Simulation summary

formula; system; theory; remark; result
amorphous In-Ga-Zn-O (In:Ga:Zn = 1:4:1); "O atom (bonded to 3 Ga; 3.68 Å from the defect) at an O vacancy holding two H (charge 0; as two H on metals; the missing O was bonded to 1 In, 1 Ga and 2 Zn; nearest metals Zn at 1.9 Å, Zn at 2.0 Å, In at 2.2 Å, Ga at 2.3 Å and Ga at 3.6 Å)"; LAK on r2SCAN geometries; "such values missed their lab check; a learned potential made the glass; includes a lasting rearrangement of the glass"; C_Q(¹⁷O) 3.22 MHz
low-density a-InGaZnO₄ model with ρ = 5.24 g·cm⁻³; "O atom (bonded to 1 Ga and 2 Zn; 3.42 Å from the defect) at interstitial H (charge -1; as a hydroxyl; nearest metals Zn at 2.6 Å, In at 2.7 Å, Ga at 3.4 Å, Ga at 3.5 Å and Zn at 3.6 Å)"; DFT-r2SCAN; "such values missed their lab check; a learned potential made the glass; metals trap two of the electrons, and in HSE06 such forms are almost never as stable as charge +1; includes a lasting rearrangement of the glass"; "C_Q(¹⁷O) 5.12 MHz; electric-field-gradient (EFG) asymmetry η 0.20"